Compound  System  Method  Result
cubic ZnTe  Nb-on-Zn substitution  r2SCAN+rVV10  Bader charge on Nb for defect charge state q = +1 1.21 e; Bader charge on Nb for defect charge state q = 0 1.02 e; Bader charge on Nb for defect charge state q = -1 0.80 e
rhombohedral Bi2Se3  Nb-on-Bi substitution  r2SCAN+rVV10  Bader charge on Nb for defect charge state q = +2 1.80 e; Bader charge on Nb for defect charge state q = +1 1.67 e